DFT results

clean W(110) surface, reaction [C5H14NSi]* + AlMe2(OiPr) → Me* + [C5H14NSi]AlMe(OiPr)* (AlMe2(OiPr) = isopropoxodimethylaluminium) at a full inhibitor layer of (dimethylamino)trimethylsilane (bound by SiMe3(NMe2) → SiC5H14N* + ½ H2; 2.0 per nm²), 1.48 nm² supercell; optB88-vdW//r²SCAN+rVV10 (remark: not checked against measurements; other bonds change too); reaction energy (from the separated reactants to the adsorbed products): -0.35 eV
surface reaction CH2C(O)CHC(C)O_ads → CHC(O)CHC(C)O_ads + H_ads on single-crystal Rh(211); RPBE//rev-vdW-DF2 (remark: not checked against measurements); reaction energy (each species adsorbed separately): 0.39 eV
the reaction Mo(NH2)F3* → Mo(NH2)F2* + F* on Mo/N-terminated β-Mo2N(001); optB88-vdW//rev-vdW-DF2 (remark: this method puts whole depositions too far uphill); reaction energy (each species adsorbed separately): 0.42 eV
(2×1) Si(100) with H on every dimer atom, one each, etch step (*Ge)2(*SiH)SiH + F2(g) → (*Ge)2SiHF + *SiHF (F2 breaking the Si-Si dimer bond; Ge in place of two of the site's Si neighbours), 1.18 nm² surface cell; r²SCAN+rVV10 (remark: not checked against measurements); reaction energy (from the separated reactants to the product): -7.90 eV; reaction energy (from the separated reactants to the product, at the best site found): -7.97 eV
Co(CH2CHCH2)(CO)(a) → Co(CH2CHCH2)(a) + CO(a), CoSi(100), Co/Si termination; r²SCAN+rVV10//rev-vdW-DF2 (remark: this method puts whole depositions too far uphill; the slab's lower magnetic state isn't used); reaction energy (each species adsorbed separately): -0.20 eV
bare Cu(111), reaction Cl* + SiMe3* → SiMe3Cl (ligand's removal by a reducing agent's fragment; following SiMe3Cl → SiMe3* + Cl*; the grafted Si is bonded to three Cu of the surface), 0.88 nm² cell; RPBE//r²SCAN+rVV10 (remark: not checked against measurements); reaction energy (to the separated products): -0.79 eV; reaction energy (to the adsorbed products, before desorption): -0.39 eV; desorption energy of the gaseous product: -0.39 eV
fragmentation of adsorbed Al(CH3)3Cl into Al(CH3)2Cl and CH3 adspecies on Al-terminated RuAl(100); RPBE//rev-vdW-DF2 (remark: this method puts whole depositions too far uphill; an adsorbate has partly split); reaction energy (each species adsorbed separately): -0.45 eV
reaction cyclo[C(CH2CH3)CH2CH2CHCH]* → EtCpH* + H* on Mo(110), EtCpH: 1-ethylcyclopentadiene; optB88-vdW//rev-vdW-DF2 (remark: not checked against measurements); reaction energy (each species adsorbed separately): -0.55 eV
a-SiO2 (4.1 OH/nm²), reaction O-H* + Mo(cht)(CO)3 → O-Mo(CO)3(cht·H)* (Mo(cht)(CO)3 = tricarbonyl(cycloheptatriene)molybdenum) at a full inhibitor layer of trimethoxy(propyl)silane (bound by Si(nPr)(OMe)3 + H* → SiC5H13O2* + CH4O; 2.8 per nm²), less one molecule per cell,, 1.45 nm² supercell; ωB97M-V//r²SCAN+rVV10 (remark: not checked against measurements; one patch of a glass that a learned potential made; the slab has a lower form); reaction energy (from the separated reactants to the adsorbed products): -0.66 eV
formation of surface-bound Ta(N(CH3)2)2 and N(CH3)2 fragments from adsorbed Ta(N(CH3)2)3 on the (10-12) face of TaSi2 terminated by Si atoms; r²SCAN+rVV10//rev-vdW-DF2 (remark: this method puts whole depositions too far uphill); reaction energy (each species adsorbed separately): -0.39 eV
cyclo[C(CH2CH)CH(O)CHCHCHCH]* + O* → cyclo[C(CHCH)CH(O)CHCHCHCH]* + OH* on Ru(10-11); r²SCAN+rVV10//rev-vdW-DF2 (remark: not checked against measurements); reaction energy (each species adsorbed separately): -0.09 eV
a-MoO3 with 4.1 OH/nm² (Mo native oxide model), reaction HfCpCl3 → Hf(C5H5)Cl2* + Cl* (HfCpCl3 = trichloro(cyclopentadienyl)hafnium), 1.46 nm² supercell; HSE06-D3(BJ)//r²SCAN+rVV10 (remark: not checked against measurements; one patch of a glass that a learned potential made); reaction energy (from the separated reactants to the adsorbed products): -0.98 eV
the reaction HCHO* → HCO* + H* on Ir(111) precovered with 3.9 CH per nm², 1.03 nm² cell; r²SCAN+rVV10//rev-vdW-DF2 (remark: not checked against measurements); reaction energy (each species adsorbed separately): -0.67 eV
Ti(NH3)F3(a) → TiF3(a) + NH3(a), TiN(100), N/Ti termination; optB88-vdW//rev-vdW-DF2 (remark: this method puts whole depositions too far uphill); reaction energy (each species adsorbed separately): 0.35 eV
the reaction HCl* + O* → OH* + Cl* on Ni/Si-terminated NiSi(010) (axes b < a < c); rev-vdW-DF2 (remark: not checked against measurements); reaction energy (each species adsorbed separately): -1.07 eV
reaction Si2H6* + Cl* → SiH3SiH2* + HCl* on Mo/Si-terminated tetragonal MoSi2(110); r²SCAN+rVV10//rev-vdW-DF2 (remark: not checked against measurements; an adsorbate has partly split); reaction energy (each species adsorbed separately): 0.83 eV
Si0.5Ge0.5(100)-(2×1) slab with every dimer atom bonded to a single H, etch step (*Ge)2(*GeH)SiH + H(g) → (*Ge)2SiH2 + *GeH• (H• breaking the Si-Ge dimer bond, from the Si side), 1.22 nm² cell, Si site starting with one 1.49 Å bond to H and 2.38, 2.39 and 2.44 Å bonds to Ge; HSE06-D3(BJ)//r²SCAN+rVV10 with a ωB97M-V cluster correction (remark: not checked against measurements; one random arrangement of the alloy); reaction energy (from the separated reactants to the product): -1.51 eV
the reaction CH3CH2CH2C* → CH3CH2CHC* + H* on Al/Rh-terminated RhAl(110); optB88-vdW//rev-vdW-DF2 (remark: not checked against measurements); reaction energy (each species adsorbed separately): -0.19 eV
amorphous HfO2 with 6.7 OH per nm², reaction O-H* + HfCp2Me2 → O-Hf(C5H5)Me2* + CpH (HfCp2Me2 = bis(cyclopentadienyl)dimethylhafnium) at a full inhibitor layer of bis(dimethylamino)dimethylsilane (bound by SiMe2(NMe2)2 + H* → SiC4H12N* + C2H7N; 1.7 per nm²), less one molecule per cell,, 1.19 nm² cell; rev-vdW-DF2//r²SCAN+rVV10 (remark: not checked against measurements; one patch of a glass that a learned potential made); reaction energy (from the separated reactants to the separated products): -0.30 eV
dissociation of adsorbed SiH4 into SiH3* and H* on Si-terminated Mo5Si3(110); r²SCAN+rVV10//rev-vdW-DF2 (remark: not checked against measurements); reaction energy (each species adsorbed separately): -0.73 eV
reaction cyclo[CH(SiH2)CHCHCHCH]* → (Cp)* + SiH2* on Si-terminated Mo3Si(110); rev-vdW-DF2 (remark: not checked against measurements); reaction energy (each species adsorbed separately): -0.04 eV
amorphous Si2N2O with 1.7 NH2, 3.4 OH and 3.4 NH per nm², reaction N-H* + PH2(tBu) → N-PH(tBu)* + H2 (PH2(tBu) = (tert-butyl)phosphine), 1.18 nm² cell; HSE06-D3(BJ)//r²SCAN+rVV10 (remark: not checked against measurements; its edge-sharing tetrahedra may be unusually reactive; one patch of a glass that a learned potential made; the slab has a lower form); reaction energy (from the separated reactants to the separated products): -0.11 eV
the reaction SiClF* → SiCl* + F* on Si-terminated PtSi(011) (axes b < a < c); r²SCAN+rVV10//rev-vdW-DF2 (remark: not checked against measurements); reaction energy (each species adsorbed separately): -0.50 eV
dissociation of adsorbed AlH(CH3)Br into AlH(CH3)* and Br* on Al-terminated Al3Ta(110); optB88-vdW//rev-vdW-DF2 (remark: this method puts whole depositions too far uphill); reaction energy (each species adsorbed separately): 0.40 eV